* Ti-for-Si substitution in the near-interface region of SiO2 on polar-oriented 4H-SiC, 1.3 Å into the amorphous SiO2 from interface 2, the C face, (000-1), of 4H-SiC against SiO2, at a site bonded to 1 C + 3 O: HSE06 hybrid DFT (remark: one site in one model; this method missed its lab check) isotropic hyperfine coupling constant A_iso of the 47Ti nucleus with the most spin density, charge state -1 15.1 MHz
* Ti_Si near the SiO2/Si3N4 interface, interface 2, depth 1.1 Å into a-SiO2, CN(N) = 1, CN(O) = 3: HSE06 hybrid DFT (remark: one site in one model; this method missed its lab check) isotropic hyperfine coupling constant A_iso of the 47Ti nucleus with the most spin density, charge state -1 30.1 MHz